{"formula": "thermal ALD of Ru on Ru(10-15) from Ru(CH2CHCHCH2)(PhEt), then N2H4", "case": "doses: 10 Pa for 2 s then 100 Pa for 10 s, with 5 s purges, PhEt: ethylbenzene", "xc": "a mean-field microkinetic model on rev-vdW-DF2 (worse than guessing on published processes)", "remark": "this model missed its lab check; every site acts as a step edge in the model; the precursor already loosens a ligand as it lands; the model has no sink for the precursor's carbon, so any that stays limits growth; no growth of Ru, with solid C favoured; that may be false, as this functional puts deposition too far uphill", "net growth per cycle (GPC) of Ru at 200 °C [atoms/nm²]": 0.00, "net growth per cycle (GPC) of Ru at 300 °C [atoms/nm²]": 0.023}